[ωB97M-V//ωB97X-D3(BJ)] the gas-phase dissociation SiCl(NCO)⁻ → SiCl + NCO⁻ (remark: not checked against measurements): E_diss at 0 K = 2.39 eV
[ωB97M-V//ωB97X-D3(BJ)] gas-phase dissociation Hf(SiMe3)Cl3⁻ → Hf(SiMe3)Cl2⁻ + Cl (remark: not checked against measurements; a ground state's spin is unsure): E_diss at 0 K = 5.54 eV
[ωB97M-V//ωB97X-D3(BJ)] gas-phase dissociation GaF3(PMe3)⁻ (in loosely held pieces) → GaF2(PMe3)⁻ (as loosely held pieces) + F (remark: not checked against measurements): E_diss at 0 K = 4.01 eV
[ωB97M-V//ωB97X-D3(BJ)] the gas-phase dissociation HfClBr3⁺ → HfBr3 + Cl⁺ (remark: not checked against measurements): E_diss at 0 K = 7.69 eV
[ωB97M-V//ωB97X-D3(BJ)] the gas-phase dissociation FeI3⁻ → FeI2⁻ + I (remark: not checked against measurements; unsure, as CCSD(T) disagrees): E_diss at 0 K = 2.88 eV
[ωB97M-V//ωB97X-D3(BJ)] dissociation of gaseous MoCl(CO)⁺ into Mo(CO) and Cl⁺ (remark: not checked against measurements): E_diss at 0 K = 9.96 eV
[ωB97M-V//ωB97X-D3(BJ)] the gas-phase dissociation B(NH2)2⁺ → B(NH2)⁺ + NH2 (remark: not checked against measurements): E_diss at 0 K = 7.20 eV
[ωB97M-V//ωB97X-D3(BJ)] dissociation of MgCl⁺ into Mg and Cl⁺ in the gas phase (remark: not checked against measurements): E_diss at 0 K = 8.42 eV
[ωB97M-V//ωB97X-D3(BJ)] removal of one neutral chlorine atom from gaseous Te(CF3)Cl⁻ to leave Te(CF3)⁻ (remark: not checked against measurements): E_diss at 0 K = 1.98 eV
[ωB97M-V//ωB97X-D3(BJ)] the gas-phase dissociation Sc(OMe)3⁺ → Sc(OMe)2⁺ + OCH3 (remark: not checked against measurements): E_diss at 0 K = 1.61 eV
[ωB97M-V//ωB97X-D3(BJ)] gas-phase dissociation Li(O2CH)⁺ (rearranged) → Li + O2CH⁺ (rearranged) (remark: not checked against measurements): E_diss at 0 K = 3.53 eV
[ωB97M-V//ωB97X-D3(BJ)] breakup of the free negative ion Mo(O)H⁻ into MoO and H⁻ fragments (remark: not checked against measurements; a ground state's spin is unsure): E_diss at 0 K = 3.43 eV
[ωB97M-V//ωB97X-D3(BJ)] the gas-phase dissociation BeF2⁺ → BeF + F⁺ (remark: not checked against measurements; unsure, as CCSD(T) disagrees): E_diss at 0 K = 9.87 eV
[ωB97M-V//ωB97X-D3(BJ)] gas-phase dissociation SnMeF⁺ → SnF⁺ + CH3 (remark: not checked against measurements): E_diss at 0 K = 0.97 eV
[ωB97M-V//ωB97X-D3(BJ)] the gas-phase dissociation SiF2ClBr⁺ → SiFClBr⁺ + F (remark: not checked against measurements): E_diss at 0 K = 3.38 eV
[ωB97M-V//ωB97X-D3(BJ)] gas-phase dissociation GaBr3(thf)⁻ (in loosely held pieces) → GaBr2(thf)⁻ (as loosely held pieces) + Br, thf: tetrahydrofuran (remark: not checked against measurements): E_diss at 0 K = 2.22 eV
[ωB97M-V//ωB97X-D3(BJ)] the gas-phase dissociation TeO2F⁺ (rearranged) → TeO2⁺ + F (remark: not checked against measurements): E_diss at 0 K = 3.38 eV
[ωB97M-V//ωB97X-D3(BJ)] Cl loss from SiFCl⁺ to give SiF⁺ in the gas phase (remark: not checked against measurements): E_diss at 0 K = 1.78 eV
[ωB97M-V//ωB97X-D3(BJ)] gas-phase dissociation Me-amd⁻ → CH3NCNCH3 + CH3⁻, parent molecule: the neutral radical of the N,N'-dimethylacetamidinato ligand (remark: not checked against measurements): E_diss at 0 K = 2.79 eV
[ωB97M-V//ωB97X-D3(BJ)] gas-phase dissociation SiCl3(OiPr)⁻ → SiCl3 + OiPr⁻ (remark: not checked against measurements): E_diss at 0 K = 3.74 eV
[ωB97M-V//ωB97X-D3(BJ)] gas-phase dissociation TiCl4(OMe2)⁺ → TiCl4 + Me2O⁺ (remark: not checked against measurements): E_diss at 0 K = 0.45 eV
[ωB97M-V//ωB97X-D3(BJ)] gas-phase dissociation NiCl2(NCMe)⁺ → NiCl(NCMe)⁺ + Cl, NCMe: acetonitrile (remark: not checked against measurements; spin-contaminated): E_diss at 0 K = 1.22 eV
[ωB97M-V//ωB97X-D3(BJ)] gas-phase dissociation Mo(NtBu)F2⁺ → Mo(NtBu)F + F⁺ (remark: not checked against measurements): E_diss at 0 K = 14.87 eV
[ωB97M-V//ωB97X-D3(BJ)] dissociation of gaseous PtBr2(CO)⁺ into PtBr(CO) and Br⁺ (remark: not checked against measurements; includes a large, rough spin-orbit shift): E_diss at 0 K = 4.14 eV